r2SCAN on HSE06 geometries run on diamond cubic elemental silicon in Fd-3m, B-Fe pair (B(Si)–Fe(i)), charge 0, spin 3/2, about C3v symmetry, nucleus: Fe with 1 B at 2.26 Å and 9 Si at 2.40 to 2.81 Å, part of the defect and with the most spin finished: net spin within the atom's Voronoi cell = 2.522 electrons
hybrid DFT (HSE06) run on monoclinic HfO2 in P21/c, La on Hf's site next to a vacancy of O, charge 0, spin 1/2, on the O site with 3 Hf at a mean 2.08 Å, about C1 symmetry, nucleus: Hf with 6 O at 2.01 to 2.24 Å, 3.57 Å from the atom with the most spin finished: net spin within the atom's Voronoi cell = 0.231 electrons, s-projected spin magnetization within the atom's PAW sphere = 0.003 electrons, p contribution to the site's PAW-sphere spin magnetisation = 0.008 electrons, atomic d spin population ρ_d (PAW sphere) = 0.107 electrons
r2SCAN on HSE06 geometries run on zincblende SiGe, germanium–silicon divacancy (VGe–VSi), an ordered alloy, charge -2, spin 1, about Cs symmetry, nucleus: Si with 3 Ge at 2.41 to 2.51 Å, 4.33 Å from the atom with the most spin, mean of 2 alike finished: net spin within the atom's Voronoi cell = 0.039 electrons
r2SCAN on HSE06 geometries run on zinc-blende GaAs in F-43m, N on As's site next to a vacancy of As, charge 0, spin 1/2, about C1 symmetry, nucleus: Ga with 4 As at 2.45 to 2.46 Å, 4.08 Å from the atom with the most spin (remark: this charge is never the stable one) finished: net spin within the atom's Voronoi cell = 0.021 electrons
DD-PBE0 on HSE06 geometries run on 3C-SiC in F-43m, N on C's site next to a vacancy of C, 3C polytype, charge 0, spin 1/2, about Cs symmetry, nucleus: Si with 2 C at 2.01 to 2.02 Å and 3 Si at 2.37 to 2.64 Å, 2.63 Å from the atom with the most spin finished: net spin within the atom's Voronoi cell = 0.109 electrons
r2SCAN on HSE06 geometries run on monoclinic zirconium(IV) oxide in P21/c, H-H pair (H(i)–H(i)), charge +1, spin 1/2, about C1 symmetry, nucleus: Zr with 7 O at 2.05 to 2.29 Å, 3.32 Å from the atom with the most spin (remark: this charge is never the stable one) finished: net spin within the atom's Voronoi cell = 0.048 electrons
r2SCAN on HSE06 geometries run on α-quartz silicon(IV) oxide, O-O pair (O(i)–O(i)), charge 0, spin 1, about C1 symmetry, nucleus: Si with 4 O at 1.60 to 1.62 Å, 2.82 Å from the atom with the most spin finished: net spin within the atom's Voronoi cell = 0.000 electrons
r2SCAN on HSE06 geometries run on corundum (aluminum(III) oxide), N-N pair (NO–NO), charge +1, spin 1/2, about C1 symmetry, nucleus: Al with 5 O at 1.84 to 1.99 Å and 1 N at 1.93 Å, 1.93 Å from the atom with the most spin finished: net spin within the atom's Voronoi cell = 0.000 electrons
r2SCAN on HSE06 geometries run on rutile titanium(IV) oxide, Cu on the Ti site (CuTi), charge +2, spin 5/2, about C1 symmetry, nucleus: Cu with 6 O at 1.95 to 1.97 Å, part of the defect and with the most spin (remark: a lower, rearranged state exists) finished: net spin within the atom's Voronoi cell = 1.032 electrons
DD-PBE0 on HSE06 geometries run on zircon-type hafnium(IV) silicate, Hf monovacancy (VHf), charge -3, spin 1/2, about Cs symmetry, nucleus: Si with 4 O at 1.58 to 1.66 Å, 3.24 Å from the atom with the most spin (remark: this charge is never the stable one) finished: net spin within the atom's Voronoi cell = 0.000 electrons
r2SCAN on HSE06 geometries run on carbon in Fd-3m, Cu at a substitutional site (CuC), charge -2, spin 1/2, about Cs symmetry, nucleus: C with 4 C at 1.53 to 1.55 Å, 3.96 Å from the atom with the most spin, mean of 2 alike finished: net spin within the atom's Voronoi cell = 0.024 electrons
hybrid DFT (HSE06) run on beta-trisilicon tetranitride, Si-O pair (Si(N)–O(i)), charge 0, spin 1/2, on the N site with 3 Si at a mean 1.74 Å, about C1 symmetry, nucleus: Si with 4 N at 1.72 to 1.82 Å, 3.0 Å from the atom with the most spin (remark: this charge is never the stable one) finished: net spin within the atom's Voronoi cell = 0.009 electrons, s-projected spin magnetization within the atom's PAW sphere = 0.002 electrons, p contribution to the site's PAW-sphere spin magnetisation = 0.001 electrons, atomic d spin population ρ_d (PAW sphere) = 0.001 electrons
hybrid DFT (HSE06) run on rutile SnO2 in P42/mnm, Mg on Sn's site, charge +1, spin 3/2, about Cs symmetry, nucleus: Sn with 6 O at 2.06 to 2.10 Å, 4.26 Å from the atom with the most spin, mean of 2 alike (remark: a lower, rearranged state exists; the ground state is unsure) finished: net spin within the atom's Voronoi cell = 0.000 electrons, atomic d spin population ρ_d (PAW sphere) = 0.001 electrons
hybrid DFT (HSE06) run on sinoite (disilicon dinitride oxide), Fe on the Si site (FeSi), charge -1, spin 5/2, about C1 symmetry, nucleus: Si with 1 O at 1.63 Å and 3 N at 1.67 to 1.74 Å, 2.99 Å from the atom with the most spin finished: net spin within the atom's Voronoi cell = 0.015 electrons, s-projected spin magnetization within the atom's PAW sphere = 0.002 electrons, p contribution to the site's PAW-sphere spin magnetisation = 0.004 electrons, atomic d spin population ρ_d (PAW sphere) = 0.006 electrons
PBEsol on HSE06 geometries run on hexagonal La2O3 in P-3m1, vacancy of O next to a vacancy of O, charge -3, spin 3/2, on the O site with 4 La at a mean 2.39 Å and the O site with 4 La at a mean 2.39 Å, about C2h symmetry, nucleus: La with 7 O at 2.37 to 2.78 Å, 3.8 Å from the atom with the most spin, mean of 2 alike (remark: the ground state is unsure) finished: net spin within the atom's Voronoi cell = -0.037 electrons